Computed values

[r²SCAN+rVV10] NpP2O6F2 (space group C2/m): electron effective mass = 6.50 m_e
[r²SCAN+rVV10] C17H17BrN2 (space group P-1): electron effective mass = 5.10 m_e
[r²SCAN+U] hexagonal yttrium orthoferrite (space group P6_3/mmc): electron effective mass = 5.70 m_e
[r²SCAN+U] K2NiF4-type Rb2NiF4: electron effective mass = 5.50 m_e
[r²SCAN+U] Cs2TlCrF6 (space group Fm-3m): electron effective mass = 9.50 m_e
[r2SCAN] Hf3Ni3Sb4 (space group I-43d): electron effective mass = 0.45 m_e
[r²SCAN+U] Bi6CoO8(SO4)2 (space group C2): electron effective mass = 0.69 m_e
[r²SCAN+rVV10] K6OBr2Cl2 (space group C2/m): electron effective mass = 0.58 m_e
[r²SCAN+U+rVV10] CsTlFe2Br8 (space group P-1): electron effective mass = 24.00 m_e
[r²SCAN+U] KMo2O2(PO4)(P2O7) (space group C2/c): electron effective mass = 14.00 m_e
[r²SCAN+rVV10] stannite Cu2MnGeTe4: electron effective mass = 0.36 m_e
[r²SCAN+rVV10] NaCl·H2O (space group Pmma): electron effective mass = 0.46 m_e